CuMnCl6 in C2/m, No. 12 by r2SCAN+U+rVV10 shifted to the HSE06 gap -> theoretical absorption edge offset above Eg 0.16 eV, photon energy at which the direct absorption coefficient reaches 10 μm⁻¹ 2.58 eV, α_direct at λ = 589 nm 2.0 per μm, ideal PCE at 0.5 μm absorber thickness (direct transitions only) 22.9 %
AgAuSn2Se4 in Fmm2, No. 42 by r2SCAN+rVV10 -> lightness (L*) 63, CIELAB a* 2, b* value 1, C* (CIELAB color) 3
Tl3NpTi2Te6 in C2/m by r2SCAN+rVV10 -> Tl 6s projected DOS at the Fermi level (states/eV per Tl atom) 0.001, Tl 6p projected DOS at the Fermi level (states/eV per Tl atom) 0.003, Np 6d projected DOS at the Fermi level (states/eV per Np atom) 0.027, Np 5f projected DOS at the Fermi level (states/eV per Np atom) 0.004, Ti 3d projected DOS at the Fermi level (states/eV per Ti atom) 0.12, Te 5s projected DOS at the Fermi level (states/eV per Te atom) 0.00
KLiPO3F·H2O in P21/c, No. 14 by r2SCAN -> electron DOS mass mde 0.55 m_0, CB effective density of states at 300 K 1e+19 per cm³, energy separation to the next conduction band 0.92 eV, effective hole mass 34 m_0, mh* (DOS) 21 m_0, 300 K effective density of valence-band states NV 2.5e+21 per cm³
Nb2Ir2InBi in I-42d, No. 122 by r2SCAN -> average partial charge on niobium by Bader partitioning 1.37 e, average partial charge on iridium by Bader partitioning -1.64 e, average partial charge on indium by Bader partitioning 0.40 e, average partial charge on bismuth by Bader partitioning 0.14 e
Mg2Hf4Zr in Cmmm by r2SCAN -> imaginary dielectric function ε2 (interband only) at 0.5 eV 85, imaginary dielectric function ε2 (interband only) at 0.75 eV 55, imaginary dielectric function ε2 (interband only) at 1 eV 49, imaginary dielectric function ε2 (interband only) at 1.25 eV 42, imaginary dielectric function ε2 (interband only) at 1.5 eV 33, imaginary dielectric function ε2 (interband only) at 2 eV 19
La2CoZnIn in P4/mmm, No. 123 by r2SCAN -> imaginary dielectric function ε2 (interband only) at 0.5 eV 62, imaginary dielectric function ε2 (interband only) at 0.75 eV 55, imaginary dielectric function ε2 (interband only) at 1 eV 42, imaginary dielectric function ε2 (interband only) at 1.25 eV 38, imaginary dielectric function ε2 (interband only) at 1.5 eV 23, imaginary dielectric function ε2 (interband only) at 2 eV 15
Y2Pd3PtIn2 in P3m1, No. 156 by r2SCAN -> wavelength of the dip in R(λ) 390 nm, R_min at the reflectivity dip 37 %
Sc2Cu2In in P42/mnm by r2SCAN -> absolute value of eQV_zz/h at the indium nucleus 205 MHz, highest nuclear quadrupole resonance frequency of indium 34.2 MHz
V2Pd8Al in C2/m by r2SCAN -> absolute value of eQV_zz/h at the aluminum nucleus 3.66 MHz, highest nuclear quadrupole resonance frequency of aluminum 1.09 MHz
Tl4HgI6 in P4/mnc, No. 128 by r2SCAN+rVV10 shifted to the HSE06 gap -> theoretical absorption edge offset above Eg 0.50 eV, photon energy at which the direct absorption coefficient reaches 10 μm⁻¹ 2.89 eV, α_direct at λ = 589 nm 0.18 per μm, ideal PCE at 0.5 μm absorber thickness (direct transitions only) 13.3 %
BaThBr6 in Pmma, No. 51 by r2SCAN+rVV10 -> NN Th–Br separation 3.03 Å, NN Ba–Br separation 3.26 Å
GdAt2Cl in C2/m, No. 12 by r2SCAN+rVV10 -> atomic volume 43.0 Å^3/atom
Dy2CoSi2 in C2/m by r2SCAN -> N(EF) 0.48 per eV per atom
La2Pd3PtAs4 in P-4m2 by r2SCAN -> average volume of lanthanum atoms by Bader partitioning 21.6 Å^3, average volume of palladium atoms by Bader partitioning 18.6 Å^3, average volume of platinum atoms by Bader partitioning 21.7 Å^3, average volume of arsenic atoms by Bader partitioning 19.1 Å^3
La5In2Ga in Pbam, No. 55 by r2SCAN -> elastic stiffness C44 27.7 GPa, elastic stiffness C55 25.6 GPa, elastic stiffness C66 14.8 GPa
CsMoO2(NO3)3 in C2 by r2SCAN shifted to the HSE06 gap -> long-wavelength refractive index 1.70, ε_inf 2.90, RI at 589 nm 1.74, Δn(λ → ∞) 0.044, optical birefringence at 589 nm 0.044, Abbe no. 31
CaOsBr6 in C2/m, No. 12 by r2SCAN+rVV10 -> energy above the ground-state hull 71 meV/atom, E_coh 3.39 eV atom⁻¹, crystal density 4.28 g/cm3, formation energy per atom including spin-orbit coupling -0.924 eV atom⁻¹
zincalstibite (Zn2AlSb(OH)12) by r2SCAN+rVV10 -> absolute value of eQV_zz/h at the aluminum nucleus 1.23 MHz, highest nuclear quadrupole resonance frequency of aluminum 0.368 MHz, EFG Vzz (Sb) -0.41 ×10²¹ V/m², (Vxx − Vyy)/Vzz at the Sb site 0.00, absolute value of eQV_zz/h at the antimony nucleus 5.39 MHz, highest nuclear quadrupole resonance frequency of antimony 1.62 MHz
In2HfF6 in P-3m1, No. 164 by r2SCAN -> average volume of indium atoms by Bader partitioning 31.5 Å^3, average volume of hafnium atoms by Bader partitioning 9.8 Å^3, average volume of fluorine atoms by Bader partitioning 17.3 Å^3
HfPdCu2 in Pmmn by r2SCAN -> Re(ε) at 633 nm 5.9, ε″(633 nm) 16
TlCaO2Br in P21/m by r2SCAN -> theoretical energy gap 2.01 eV
K2Rh3S4 in Fmmm, No. 69 by r2SCAN -> E_form -0.82 eV atom⁻¹
K2Zn5P4 in Cmcm, No. 63 by r2SCAN -> me* 0.25 m_0